[RPBE on r2SCAN geometries] additional ruthenium atom in the amorphous Ru50Ta50 matrix, largest-void insertion with ionic relaxation, mean of the per-site values (remark: the same calculation in r2SCAN missed its lab check; a learned potential made the glass; single hops understate the barrier to diffusion): barrier of the easiest single hop = 1.05 eV
[CCSD(T) with measured sublimation enthalpies] overall reaction MoCl4(g) + (2/3) B2H6(g) = Mo(s) + (4/3) BCl3(g) + 2 H2(g): reaction enthalpy at 298 K = -2.54 eV